Task: estimate the HSE result for Sr₄Ru₂WO₁₂ (space group R3̄, #148).
Answer: calculated lowest direct bandgap 2.68 eV

Q: What does HSE give for Fe₃InO₆ (space group Pc, #7)?
A: The calculated lowest direct bandgap is 3.50 eV and the calculated band-gap energy (incl. SOC) is 3.48 eV.